{"compound": "Si0.5Ge0.5(100)-(2×1), with one Cl on each dimer atom", "system": "etch step (*Ge)(*Si)GeCl2 + HCl(g) → (*Si)GeCl3 + *GeH (HCl breaking the Ge-Ge back bond; once the site has reacted with 1 HCl), at the Ge that starts bonded to Cl at 2.17, Cl at 2.18, Si at 2.41 and Ge at 2.45 Å, whose 2.45 Å bond breaks, 1.22 nm² cell", "method": "r²SCAN+rVV10", "remark": "not checked against measurements; includes the strain of a crowded layer; one random arrangement of the alloy", "reactant adsorption energy (negative if bound) [eV]": -0.18, "E_rxn (product minus isolated reactants) [eV]": -0.02}
{"compound": "α-cristobalite SiO2(101) with 4.9 F per nm²", "system": "etch step (*O)3SiF + F(g) → (*O)2SiF2 + *O• (F• breaking the Si-O back bond, from the Si side), 1.63 nm² cell", "method": "HSE06-D3(BJ)//r²SCAN+rVV10", "remark": "not checked against measurements", "adsorption energy before reaction (negative if bound) [eV]": -0.13, "energy change from the separated reactants to the product [eV]": -0.77}
{"compound": "H-passivated Ge(001)-(2×1)", "system": "reaction PH3(g) + H* → PH2* + H2(g) (exchange with a surface group; the two bonds swap partners) at a surface Ge atom, slab model with a 2.56 nm² lateral cell", "method": "HSE06-D3(BJ)//r²SCAN+rVV10", "remark": "not checked against measurements", "adsorption energy before reaction (negative if bound) [eV]": -0.33, "reaction energy after desorption of the gaseous product, relative to the separated reactants [eV]": -0.39, "reaction energy from separated reactants to adsorbed products, before desorption [eV]": -0.44, "energy required to desorb the gaseous product [eV]": 0.05}
{"compound": "bare TiN(100)", "system": "etch step *NH + HCl(g) → Cl (on 1 Ti) + *NH-H (HCl splitting its H-Cl bond; once the site has reacted with 1 HCl), 1.16 nm² cell", "method": "rev-vdW-DF2//r²SCAN+rVV10", "remark": "not checked against measurements", "adsorption energy before reaction (negative if bound) [eV]": -0.55, "energy change from the separated reactants to the product [eV]": -0.45}
{"compound": "hydroxylated alpha-Al2O3 (0001) surface with 15.3 bridging OH groups per square nanometre", "system": "reaction O-H* + AlCl3 → O-AlCl2* + HCl (first ligand exchange), slab model with a 1.37 nm² lateral cell", "method": "rev-vdW-DF2//r²SCAN+rVV10", "remark": "not checked against measurements", "adsorption energy before reaction (negative if bound) [eV]": -2.71, "reaction energy after desorption of the gaseous product, relative to the separated reactants [eV]": -1.48, "reaction energy at the most stable site found, from separated reactants to separated products [eV]": -1.71, "reaction energy from separated reactants to adsorbed products, before desorption [eV]": -2.03, "energy required to desorb the gaseous product [eV]": 0.54}
{"compound": "strained Si(001)-2x1:Cl (−3.0% in-plane, negative for compression)", "system": "reaction SiCl2(g) + Cl* → SiCl3* (insertion in a surface bond) at a surface Si atom, slab model with a 2.22 nm² lateral cell", "method": "ωB97M-V//r²SCAN+rVV10 with a CCSD(T) cluster correction", "remark": "not checked against measurements", "adsorption energy before reaction (negative if bound) [eV]": -0.30, "energy change on going from the separated reactants to the product [eV]": -1.39}
{"compound": "hydroxylated β-Ga2O3(010), with 5.8 terminal OH and 5.8 bridging OH per nm²", "system": "reaction O-H* + Si2Cl6 → O-Si(SiCl3)Cl2* + HCl (first ligand exchange; SiCl3 = trichlorosilyl), 1.37 nm² cell", "method": "HSE06-D3(BJ)//r²SCAN+rVV10", "remark": "not checked against measurements", "adsorption energy before reaction (negative if bound) [eV]": -0.99, "reaction energy after desorption of the gaseous product, relative to the separated reactants [eV]": -0.98, "reaction energy from separated reactants to adsorbed products, before desorption [eV]": -1.29, "energy required to desorb the gaseous product [eV]": 0.31}
{"compound": "adsorbate-free anatase TiO2(101)", "system": "etch step Br2(g) → Br (on 1 O) + Br (on 1 Ti) (Br2 breaking its Br-Br bond), simulation box with 1.16 nm² in-plane area", "method": "HSE06-D3(BJ)//r²SCAN+rVV10", "remark": "not checked against measurements", "reactant adsorption energy (negative if bound) [eV]": -0.61, "E_rxn (product minus isolated reactants) [eV]": 0.19}
{"compound": "GaN(10-10), with one NH2 on each top Ga and one H on each top N", "system": "reaction N-GaMe2* + NH3 → N-GaMe(NH2)* + CH4 (co-reactant's ligand exchange; following N-H* + GaMe3 → N-GaMe2* + CH4; the grafted Ga is bonded to one N and one NH2 of the surface), 0.99 nm² cell", "method": "ωB97M-V//r²SCAN+rVV10", "remark": "not checked against measurements", "adsorption energy before reaction (negative if bound) [eV]": -0.47, "reaction energy after desorption of the gaseous product, relative to the separated reactants [eV]": -0.03, "reaction energy at the most stable site found, from separated reactants to separated products [eV]": -0.74, "reaction energy from separated reactants to adsorbed products, before desorption [eV]": -0.29, "energy required to desorb the gaseous product [eV]": 0.27}
{"compound": "step-and-terrace 4H-SiC(000-1) surface, H-covered, with a step height of one bilayer", "system": "reaction NH2(g) + H* → NH3(g) (abstraction by a radical) at a surface Si atom at a step's edge, slab model with a 2.62 nm² lateral cell", "method": "RPBE//r²SCAN+rVV10", "remark": "not checked against measurements", "adsorption energy before reaction (negative if bound) [eV]": -0.01, "reaction energy after desorption of the gaseous product, relative to the separated reactants [eV]": -1.08, "reaction energy from separated reactants to adsorbed products, before desorption [eV]": -1.08, "energy required to desorb the gaseous product [eV]": 0.00}
{"compound": "Al0.5Ga0.5As(110) surface without adsorbates", "system": "reaction AsH3(g) → AsH2* + H* (dissociative adsorption; AsH2 goes to the Ga atom and H to the As atom) at two bonded surface atoms (bare Ga and bare As), slab model with a 1.36 nm² lateral cell", "method": "RPBE//r²SCAN+rVV10", "remark": "not checked against measurements; one random arrangement of the alloy", "adsorption energy before reaction (negative if bound) [eV]": -0.05, "energy change on going from the separated reactants to the product [eV]": -0.09}
{"compound": "H-covered diamond(001)-2×1", "system": "reaction H(g) + H* → H2(g) (abstraction by a radical) at a surface C atom, slab model with a 1.01 nm² lateral cell", "method": "ωB97M-V//r²SCAN+rVV10", "remark": "not checked against measurements", "adsorption energy before reaction (negative if bound) [eV]": 0.08, "reaction energy after desorption of the gaseous product, relative to the separated reactants [eV]": 0.13, "reaction energy from separated reactants to adsorbed products, before desorption [eV]": 0.05, "energy required to desorb the gaseous product [eV]": 0.08}